KGa₂Mo₆N₉ in P6̄; r2SCAN; volumetric mass density 6.57 g/cm^3; energy above the lowest-energy combination of other phases 211 meV atom⁻¹; E_coh 5.01 eV per atom; Fermi-level density of states 0.27 per eV per atom
ScMoGe in I4/mmm; r2SCAN; volumetric mass density 6.70 g/cm^3; energy above the lowest-energy combination of other phases 37 meV atom⁻¹; E_coh 5.09 eV per atom; Fermi-level density of states 0.64 per eV per atom
K5Pb3CuI12 in Pm; HSEsol; volumetric mass density 3.93 g/cm^3; energy above the lowest-energy combination of other phases 21 meV atom⁻¹
indium monotelluride in P6₃/mmc; r²SCAN+rVV10; volumetric mass density 5.60 g/cm^3; energy above the lowest-energy combination of other phases -40 meV atom⁻¹; E_coh 3.01 eV per atom; vs measured: InTe (I4/mcm): density 6.29 g/cm³ (298 K)
BiScS₃ in Fddd; r²SCAN+rVV10; volumetric mass density 4.63 g/cm^3; energy above the lowest-energy combination of other phases 35 meV atom⁻¹; E_coh 4.50 eV per atom
BaAlSiO₄F in P2₁/c; r2SCAN; volumetric mass density 3.81 g/cm^3; energy above the lowest-energy combination of other phases 78 meV atom⁻¹; E_coh 6.19 eV per atom
RbYSe₂ in P6₃/mmc, spin-restricted; r2SCAN; volumetric mass density 4.49 g/cm^3; E_coh 4.52 eV per atom
Ga₂SiTe in I4̄2d; r²SCAN+rVV10; volumetric mass density 4.81 g/cm^3; energy above the lowest-energy combination of other phases 28 meV atom⁻¹; E_coh 3.53 eV per atom
Mo9O23F8 in P1; r²SCAN+U+rVV10; volumetric mass density 3.98 g/cm^3; energy above the lowest-energy combination of other phases 60 meV atom⁻¹
BaLa₁₂Sn₂MoO₂₄ in P1̄; r2SCAN; volumetric mass density 5.99 g/cm^3; energy above the lowest-energy combination of other phases 120 meV atom⁻¹; E_coh 6.45 eV per atom
InP₄O₁₁ in P1̄; r²SCAN+rVV10; volumetric mass density 3.33 g/cm^3; energy above the lowest-energy combination of other phases 94 meV atom⁻¹; E_coh 5.14 eV per atom
Mo₂Au₂CO₂ in R3̄m; r2SCAN; volumetric mass density 11.27 g/cm^3; energy above the lowest-energy combination of other phases 86 meV atom⁻¹; E_coh 5.35 eV per atom; Fermi-level density of states 0.13 per eV per atom
TbLu₃Br₆ in P2/m; r²SCAN+rVV10; volumetric mass density 5.83 g/cm^3; energy above the lowest-energy combination of other phases 34 meV atom⁻¹
Y₄BiS₂ in Cmcm; r²SCAN+rVV10; volumetric mass density 5.97 g/cm^3; energy above the lowest-energy combination of other phases 4 meV atom⁻¹; E_coh 5.38 eV per atom; Fermi-level density of states 0.31 per eV per atom
Sn2Nb2O7 in P-1; r²SCAN+rVV10; volumetric mass density 5.70 g/cm^3; energy above the lowest-energy combination of other phases 75 meV atom⁻¹; E_coh 6.02 eV per atom
MnRh4Ga3 in Fd-3m; r2SCAN; volumetric mass density 10.31 g/cm^3; energy above the lowest-energy combination of other phases -6 meV atom⁻¹; E_coh 4.93 eV per atom; Fermi-level density of states 0.17 per eV per atom
Ta₃Te₂ in I4/mmm; r²SCAN+rVV10; volumetric mass density 11.86 g/cm^3; E_coh 6.29 eV per atom; Fermi-level density of states 0.454 per eV per atom
KHf₂SbS₆ in P3̄1m; r2SCAN; volumetric mass density 4.16 g/cm^3; E_coh 4.83 eV per atom
HfZr3Pd2 in P4mm; r2SCAN; volumetric mass density 9.26 g/cm^3; E_coh 5.73 eV per atom; Fermi-level density of states 0.686 per eV per atom
cadmium silicon phosphide in Pca2₁; r²SCAN+rVV10; volumetric mass density 4.00 g/cm^3; energy above the lowest-energy combination of other phases -118 meV atom⁻¹; E_coh 3.59 eV per atom; vs measured: CdSiP2 (chalcopyrite, I-42d): density 4 g/cm³
BaSc₂O in Pm; r2SCAN; volumetric mass density 3.58 g/cm^3; energy above the lowest-energy combination of other phases 73 meV atom⁻¹; E_coh 4.77 eV per atom; Fermi-level density of states 0.55 per eV per atom
WMoO₆ in P2₁/c; r²SCAN+rVV10; volumetric mass density 6.11 g/cm^3; energy above the lowest-energy combination of other phases 3 meV atom⁻¹; E_coh 6.15 eV per atom
CsNb₁₂C₆O₆ in P3̄1m; r2SCAN; volumetric mass density 6.25 g/cm^3; E_coh 7.07 eV per atom; Fermi-level density of states 0.224 per eV per atom
InTi₂OTe₂ in P4/mmm; r2SCAN; volumetric mass density 5.74 g/cm^3; E_coh 4.52 eV per atom; Fermi-level density of states 0.408 per eV per atom